Simulation summary

formula & space group & system & functional & remark & result \\
\hline
Fe₃MnPtNi & P4mm & (110) surface plane, 7.2 Å film & GGA-PBEsol & doubtful & near-Fermi-level density of states (DOS, window half-width ≈ 0.2 eV) 1.323 states/eV per atom; spin polarization near the Fermi level -25.97 %; largest atomic spin magnetic moment 2.999 μB \\
HgZn₂S₂Se & P3m1 & substitutional P on the Se site (next to 4 Hg), 1 in 6 & AM05 & doubtful: the moment doesn't fit the electron count, so bands are partly filled on this k-mesh & net spin magnetic moment per cell 0.550 μB; largest atomic spin magnetic moment 0.108 μB \\